formula, symmetry, case, functional, result, experiment
trigonal MoWC, #156, -, r²SCAN, resistivity ρ at 300 K 14 μΩ cm, -
Au, Fm-3m, at 6 GPa, PET-OMAD-S (machine-learned potential), B0 197 GPa, Au (Fm-3m) at ambient pressure: bulk modulus = 166 GPa (approximate)